1. w-GaN:Er with Er at 8.33% of cation sites, stress-free, one quasi-random Ga44Er4N48 cell, single domain: HSE06 hybrid DFT (remark: not checked against measurements) e33 1.06 C/m2, e31 -0.47 C/m2, e15 -0.29 C/m2, effective thin-film piezoelectric coefficient e31,f -0.81 C/m2